DFT results

orthorhombic CrNiRh [Imm2] was studied in r2SCAN + spin-orbit coupling, where its magnetocrystalline anisotropy K equals 0.20 MJ/m³ and its MCA energy equals 0.046 meV per magnetic atom. Within DFT (r2SCAN), NiRuRhPt [I-4m2] (remark: The state that began with all its spins parallel has lost its moments, and lies 4.9 meV per spin above this order in r2SCAN, which is far less than parallel spins do in the model. So its spins don't follow the model, and none of these values can be relied on) is found to have a mean Ni spin magnetic moment including the spin polarization it induces of 0.68 Bohr magnetons. orthorhombic HfZr2RhAu2Al3 [Amm2] was studied in DFT (r2SCAN), where its EFG Vzz (Au) equals -11.9 ×10²¹ V/m² and its gold electric field gradient (EFG) asymmetry parameter equals 0.24. orthorhombic LaRhPtAl5 [Imm2] was studied in DFT (r2SCAN), where its EFG Vzz (Pt) equals 4.96 ×10²¹ V/m² and its platinum electric field gradient (EFG) asymmetry parameter equals 0.12. Within DFT (r2SCAN), the 197Au Mössbauer parameters of tetragonal La5Ru2Au [I4/mcm] is found to have a quadrupolar splitting for Au of -1.12 mm/s, an EFG Vzz (Au) of -10.6 ×10²¹ V/m² and a gold electric field gradient (EFG) asymmetry parameter of 0.00. Within r2SCAN+rVV10 with HSE06 band edges, the ML BiOBr/HfN(100) interface (remark: this method failed a lab check: a barrier's change between two contacts, against spectra) is found to have an n-type SBH of -0.99 eV. Within DFT (r2SCAN), the 189Os Mössbauer spectrum of OsO2 [Pa-3] is found to have an Os quadrupole interaction eQV_zz of -6.62 mm/s, an EFG Vzz (Os) of -9.29 ×10²¹ V/m² and an osmium electric field gradient (EFG) asymmetry parameter of 0.00. monolayer SiH stacked on monolayer Bi2Se3 was studied in HSE06 with a spin-orbit shift (remark: unreliable, as it has next to no gap), where its computed band gap Eg of Bi2Se3 equals 0.792 eV and its computed band gap Eg of SiH equals 2.907 eV.